Calculated properties

SrPd4Ga2 [#136] | r2SCAN | Drude plasma energy ħΩ_p 4.46 eV | vF,rms 5.66 ×10⁵ m/s | ρ·λ 15.2 ×10⁻¹⁶ Ω m² | smallest intraband plasma frequency 4.02 eV | largest principal plasma frequency 5.24 eV | resistivity scaling figure of merit ρλ for the best axis 11.4 ×10⁻¹⁶ Ω m²
Gd3Zn11 [#71] | r2SCAN | Drude plasma energy ħΩ_p 3.75 eV | vF,rms 4.63 ×10⁵ m/s | ρ·λ 18.0 ×10⁻¹⁶ Ω m² | smallest intraband plasma frequency 3.44 eV | largest principal plasma frequency 4.17 eV | resistivity scaling figure of merit ρλ for the best axis 15.0 ×10⁻¹⁶ Ω m²
Mg3NiPd2Ga3 [#189] | r2SCAN | Drude plasma energy ħΩ_p 5.53 eV | vF,rms 7.51 ×10⁵ m/s | ρ·λ 12.9 ×10⁻¹⁶ Ω m² | smallest intraband plasma frequency 5.47 eV | largest principal plasma frequency 5.55 eV | resistivity scaling figure of merit ρλ for the best axis 12.1 ×10⁻¹⁶ Ω m²
V6Mn7 [#166] | r2SCAN | Drude plasma energy ħΩ_p 2.03 eV | vF,rms 1.69 ×10⁵ m/s | ρ·λ 22.1 ×10⁻¹⁶ Ω m² | smallest intraband plasma frequency 1.97 eV | largest principal plasma frequency 2.06 eV | resistivity scaling figure of merit ρλ for the best axis 21.3 ×10⁻¹⁶ Ω m²
SrCa2Ag2Sn2 [#166] | r2SCAN | Drude plasma energy ħΩ_p 1.15 eV | vF,rms 3.33 ×10⁵ m/s | ρ·λ 132 ×10⁻¹⁶ Ω m² | smallest intraband plasma frequency 1.04 eV | largest principal plasma frequency 1.21 eV | resistivity scaling figure of merit ρλ for the best axis 124 ×10⁻¹⁶ Ω m²
Y5Co2Ag [I4/mcm] | r2SCAN | Drude plasma energy ħΩ_p 1.82 eV | vF,rms 2.06 ×10⁵ m/s | ρ·λ 33.2 ×10⁻¹⁶ Ω m² | smallest intraband plasma frequency 1.62 eV | largest principal plasma frequency 1.91 eV | resistivity scaling figure of merit ρλ for the best axis 30.7 ×10⁻¹⁶ Ω m²
Ni3B [Pnma] | r2SCAN | Drude plasma energy ħΩ_p 3.49 eV | vF,rms 2.56 ×10⁵ m/s | ρ·λ 10.9 ×10⁻¹⁶ Ω m² | smallest intraband plasma frequency 2.73 eV | largest principal plasma frequency 3.82 eV | resistivity scaling figure of merit ρλ for the best axis 8.82 ×10⁻¹⁶ Ω m²
Pd13As2 [P-1] | r2SCAN | Drude plasma energy ħΩ_p 3.41 eV | vF,rms 3.44 ×10⁵ m/s | ρ·λ 15.9 ×10⁻¹⁶ Ω m² | smallest intraband plasma frequency 3.30 eV | largest principal plasma frequency 3.61 eV | resistivity scaling figure of merit ρλ for the best axis 14.4 ×10⁻¹⁶ Ω m²
Y2PtTe [#166] | r2SCAN+rVV10 | Drude plasma energy ħΩ_p 2.99 eV | vF,rms 3.80 ×10⁵ m/s | ρ·λ 24.4 ×10⁻¹⁶ Ω m² | smallest intraband plasma frequency 2.74 eV | largest principal plasma frequency 3.45 eV | resistivity scaling figure of merit ρλ for the best axis 19.0 ×10⁻¹⁶ Ω m²
UTi3S8 [C2/m] | r2SCAN+rVV10 | Drude plasma energy ħΩ_p 0.86 eV | vF,rms 1.23 ×10⁵ m/s | ρ·λ 97.2 ×10⁻¹⁶ Ω m² | smallest intraband plasma frequency 0.53 eV | largest principal plasma frequency 1.03 eV | resistivity scaling figure of merit ρλ for the best axis 74.3 ×10⁻¹⁶ Ω m²
CaAu [#63] | r2SCAN | Drude plasma energy ħΩ_p 4.80 eV | vF,rms 5.84 ×10⁵ m/s | ρ·λ 14.3 ×10⁻¹⁶ Ω m² | smallest intraband plasma frequency 3.92 eV | largest principal plasma frequency 5.85 eV | resistivity scaling figure of merit ρλ for the best axis 10.4 ×10⁻¹⁶ Ω m²
PdAu5Zn2 [#55] | r2SCAN | Drude plasma energy ħΩ_p 5.39 eV | vF,rms 7.38 ×10⁵ m/s | ρ·λ 13.4 ×10⁻¹⁶ Ω m² | smallest intraband plasma frequency 5.06 eV | largest principal plasma frequency 5.80 eV | resistivity scaling figure of merit ρλ for the best axis 12.0 ×10⁻¹⁶ Ω m²
CrB-type YbSi | r2SCAN | Drude plasma energy ħΩ_p 2.71 eV | vF,rms 2.55 ×10⁵ m/s | ρ·λ 18.6 ×10⁻¹⁶ Ω m² | smallest intraband plasma frequency 2.28 eV | largest principal plasma frequency 3.35 eV | resistivity scaling figure of merit ρλ for the best axis 13.6 ×10⁻¹⁶ Ω m²
skutterudite LaRu4Sb12 | r2SCAN | Drude plasma energy ħΩ_p 1.86 eV | vF,rms 2.45 ×10⁵ m/s | ρ·λ 38.1 ×10⁻¹⁶ Ω m²
BaGaSi [P63/mmc] | r2SCAN | Drude plasma energy ħΩ_p 3.41 eV | vF,rms 5.42 ×10⁵ m/s | ρ·λ 23.4 ×10⁻¹⁶ Ω m² | smallest intraband plasma frequency 2.06 eV | largest principal plasma frequency 3.92 eV | resistivity scaling figure of merit ρλ for the best axis 17.9 ×10⁻¹⁶ Ω m²
AgAu5Sn [#15] | r2SCAN | Drude plasma energy ħΩ_p 5.31 eV | vF,rms 9.08 ×10⁵ m/s | ρ·λ 16.8 ×10⁻¹⁶ Ω m² | smallest intraband plasma frequency 4.97 eV | largest principal plasma frequency 5.63 eV | resistivity scaling figure of merit ρλ for the best axis 15.5 ×10⁻¹⁶ Ω m²
Ca2LaGa4 [#71] | r2SCAN | Drude plasma energy ħΩ_p 2.84 eV | vF,rms 3.95 ×10⁵ m/s | ρ·λ 25.3 ×10⁻¹⁶ Ω m² | smallest intraband plasma frequency 1.61 eV | largest principal plasma frequency 3.51 eV | resistivity scaling figure of merit ρλ for the best axis 17.2 ×10⁻¹⁶ Ω m²
Sr2Rh4ZnSb3 [#115] | r2SCAN | Drude plasma energy ħΩ_p 3.51 eV | vF,rms 4.01 ×10⁵ m/s | ρ·λ 17.7 ×10⁻¹⁶ Ω m² | smallest intraband plasma frequency 3.12 eV | largest principal plasma frequency 3.70 eV | resistivity scaling figure of merit ρλ for the best axis 15.7 ×10⁻¹⁶ Ω m²
Cu3Sn [#221] | r2SCAN | Drude plasma energy ħΩ_p 8.40 eV | vF,rms 11.7 ×10⁵ m/s | ρ·λ 8.38 ×10⁻¹⁶ Ω m²
CaLa2Al9 [#166] | r2SCAN | Drude plasma energy ħΩ_p 3.24 eV | vF,rms 4.16 ×10⁵ m/s | ρ·λ 21.2 ×10⁻¹⁶ Ω m² | smallest intraband plasma frequency 3.07 eV | largest principal plasma frequency 3.32 eV | resistivity scaling figure of merit ρλ for the best axis 20.6 ×10⁻¹⁶ Ω m²
Cr3RuN [Pm-3m] | r2SCAN | Drude plasma energy ħΩ_p 3.50 eV | vF,rms 2.48 ×10⁵ m/s | ρ·λ 10.8 ×10⁻¹⁶ Ω m²
La3Ni8In [#160] | r2SCAN | Drude plasma energy ħΩ_p 2.22 eV | vF,rms 2.23 ×10⁵ m/s | ρ·λ 23.8 ×10⁻¹⁶ Ω m² | smallest intraband plasma frequency 1.65 eV | largest principal plasma frequency 2.45 eV | resistivity scaling figure of merit ρλ for the best axis 19.8 ×10⁻¹⁶ Ω m²
YFe2GeC [#63] | r2SCAN | Drude plasma energy ħΩ_p 2.01 eV | vF,rms 2.96 ×10⁵ m/s | ρ·λ 38.6 ×10⁻¹⁶ Ω m² | smallest intraband plasma frequency 1.70 eV | largest principal plasma frequency 2.33 eV | resistivity scaling figure of merit ρλ for the best axis 29.7 ×10⁻¹⁶ Ω m²
ThSbSe [#129] | r2SCAN+rVV10 | Drude plasma energy ħΩ_p 4.53 eV | vF,rms 7.03 ×10⁵ m/s | ρ·λ 18.4 ×10⁻¹⁶ Ω m² | smallest intraband plasma frequency 1.33 eV | largest principal plasma frequency 5.47 eV | resistivity scaling figure of merit ρλ for the best axis 13.0 ×10⁻¹⁶ Ω m²
Zr2CoCu [#11] | r2SCAN | Drude plasma energy ħΩ_p 2.32 eV | vF,rms 2.26 ×10⁵ m/s | ρ·λ 23.1 ×10⁻¹⁶ Ω m² | smallest intraband plasma frequency 2.30 eV | largest principal plasma frequency 2.35 eV | resistivity scaling figure of merit ρλ for the best axis 21.8 ×10⁻¹⁶ Ω m²
V12Al3Sb [#47] | r2SCAN | Drude plasma energy ħΩ_p 1.94 eV | vF,rms 1.31 ×10⁵ m/s | ρ·λ 19.0 ×10⁻¹⁶ Ω m² | smallest intraband plasma frequency 1.80 eV | largest principal plasma frequency 2.04 eV | resistivity scaling figure of merit ρλ for the best axis 17.7 ×10⁻¹⁶ Ω m²
Fe2Ni3 [#12] | r2SCAN | Drude plasma energy ħΩ_p 6.16 eV | vF,rms 4.94 ×10⁵ m/s | ρ·λ 9.22 ×10⁻¹⁶ Ω m² | smallest intraband plasma frequency 6.01 eV | largest principal plasma frequency 6.26 eV | resistivity scaling figure of merit ρλ for the best axis 8.38 ×10⁻¹⁶ Ω m²
Y2PtZn [P21/m] | r2SCAN | Drude plasma energy ħΩ_p 3.11 eV | vF,rms 3.34 ×10⁵ m/s | ρ·λ 18.4 ×10⁻¹⁶ Ω m² | smallest intraband plasma frequency 2.65 eV | largest principal plasma frequency 3.34 eV | resistivity scaling figure of merit ρλ for the best axis 15.8 ×10⁻¹⁶ Ω m²
La5Ag2Sb [#140] | r2SCAN | Drude plasma energy ħΩ_p 2.08 eV | vF,rms 2.24 ×10⁵ m/s | ρ·λ 27.9 ×10⁻¹⁶ Ω m² | smallest intraband plasma frequency 2.04 eV | largest principal plasma frequency 2.10 eV | resistivity scaling figure of merit ρλ for the best axis 27.6 ×10⁻¹⁶ Ω m²
Mg3RuRh2Sn3 [#189] | r2SCAN | Drude plasma energy ħΩ_p 3.90 eV | vF,rms 4.80 ×10⁵ m/s | ρ·λ 17.4 ×10⁻¹⁶ Ω m² | smallest intraband plasma frequency 3.69 eV | largest principal plasma frequency 4.00 eV | resistivity scaling figure of merit ρλ for the best axis 17.2 ×10⁻¹⁶ Ω m²
Sr6Au3N [#14] | r2SCAN | Drude plasma energy ħΩ_p 1.35 eV | vF,rms 2.41 ×10⁵ m/s | ρ·λ 71.5 ×10⁻¹⁶ Ω m² | smallest intraband plasma frequency 1.24 eV | largest principal plasma frequency 1.51 eV | resistivity scaling figure of merit ρλ for the best axis 60.5 ×10⁻¹⁶ Ω m²
Ta2NbGa [#123] | r2SCAN | Drude plasma energy ħΩ_p 4.14 eV | vF,rms 4.83 ×10⁵ m/s | ρ·λ 14.7 ×10⁻¹⁶ Ω m² | smallest intraband plasma frequency 3.81 eV | largest principal plasma frequency 4.74 eV | resistivity scaling figure of merit ρλ for the best axis 11.4 ×10⁻¹⁶ Ω m²